First-principles data

Q: What does r2SCAN+rVV10 give for Fe4Br3F5 (P1, triclinic)?
A: The mass density is 4.19 g/cm3, the decomposition energy (negative if stable) is 76 meV atom⁻¹ and the cohesion energy is 4.06 eV/atom.

Task: estimate the r2SCANh result for HgMg2P2 (R-3m, rhombohedral).
Answer: cell volume per atom 25.8 Å³ per atom

Q: What does DFT-r2SCAN give for CrMnBa2O6 (R-3m, rhombohedral)?
A: The calculated bandgap energy is 0.00 eV.

Q: What does DFT-r2SCAN give for CsNiF4 (Pbam)?
A: The mass density is 4.82 g/cm3, the decomposition energy (negative if stable) is 55 meV atom⁻¹ and the cohesion energy is 3.87 eV/atom.

Task: estimate the DFT-r2SCAN result for Os3Ni2Ti3Hf2 (Cmcm, orthorhombic).
Answer: cell volume per atom 15.4 Å³ per atom

Task: estimate the DFT-PBE result for Cr3Li2S6 (C2/m, monoclinic).
Answer: mass density 3.31 g/cm3, decomposition energy (negative if stable) 27 meV atom⁻¹, cohesion energy 3.99 eV/atom and electronic density of states at the Fermi level N(E_F) 0.25 per eV per atom

Task: estimate the DFT-r2SCAN result for VBaF4 (Cmc21, orthorhombic).
Answer: net spin moment 0.00 μB/atom

Task: estimate the DFT-PBE result for PbAgLa (F-43m, cubic).
Answer: mass density 8.44 g/cm3, decomposition energy (negative if stable) 41 meV atom⁻¹, cohesion energy 3.70 eV/atom and electronic density of states at the Fermi level N(E_F) 0.11 per eV per atom

Task: estimate the DFT-r2SCAN result for Fe2TiP (Fm-3m, cubic).
Answer: net spin moment 0.00 μB/atom

Q: What does r2SCAN+rVV10 give for RhBS2 (I-42d, tetragonal)?
A: The cell volume per atom is 13.9 Å³ per atom.

Q: What does DFT-r2SCAN give for KCuMnF6 (Pccm)?
A: The formation enthalpy is -2.57 eV/atom.

Q: What does DFT-r2SCAN give for Zr2Cu (Cmce)?
A: The mass density is 6.76 g/cm3, the decomposition energy (negative if stable) is 200 meV atom⁻¹, the cohesion energy is 5.02 eV/atom and the electronic density of states at the Fermi level N(E_F) is 0.90 per eV per atom.

Q: What does DFT-PBE give for Ir5Dy2B2 (R-3m, rhombohedral)?
A: The formation enthalpy is -0.74 eV/atom.

Q: What does r2SCAN+rVV10 give for TiPO3F3 (P21/c, monoclinic)?
A: The G is 21 GPa and the E is 49 GPa.

Q: What does r2SCAN+rVV10 give for PbTaO4 (C2)?
A: The formation enthalpy is -2.23 eV/atom.

Q: What does DFT-PBE give for Cr5Ir2Si (Pmm2)?
A: The G is 123 GPa and the E is 319 GPa.

Q: What does DFT-PBE give for Ba3Ca2Sb3 (P63/mcm)?
A: The cell volume per atom is 38.0 Å³ per atom.

Task: estimate the DFT-r2SCAN result for Rb2Eu(CO3)2 (R-3m).
Answer: formation enthalpy -2.11 eV/atom

Task: estimate the DFT-r2SCAN result for Mo2RuH2 (P3m1).
Answer: cell volume per atom 9.7 Å³ per atom

Q: What does r2SCAN+rVV10 give for Cr5Cu2Se8 (R-3m, rhombohedral)?
A: The decomposition energy (negative if stable) is 30 meV atom⁻¹ and the electronic density of states at the Fermi level N(E_F) is 0.19 per eV per atom.

Q: What does DFT-r2SCAN give for Sn2Zn3ON4 (Cc, monoclinic)?
A: The net spin moment is 0.00 μB/atom.

Task: estimate the DFT-PBE result for CoCeAs (F-43m, cubic).
Answer: calculated bandgap energy 0.34 eV

Task: estimate the DFT-r2SCAN result for PdBi (P63/mmc).
Answer: formation enthalpy -0.30 eV/atom

Q: What does DFT-r2SCAN give for perovskite UKO3?
A: The G is 72 GPa and the E is 185 GPa.